First-principles data

## B2 CoSi, Nb at the Co position, 6.25% Nb
HSE03 results
remark: doubtful
total magnetization of the cell: 12.6 μB
maximum atom-resolved spin moment: 1.135 μB

## Mg8YZn4 [No. 12]
PBEsol results
DOS near EF (about ±0.4 eV): 0.347 states/eV per atom

## Mn [No. 166]
PBEsol results
calculated bandgap energy: 0.00 eV
experiment: Mn (phase not stated): band gap = 0 eV (a metal, no gap)

## ZrSnSe4 [No. 11], isolated sheet, 2 layers
HSE06+D3 results
calculated Eg^dir: 1.668 eV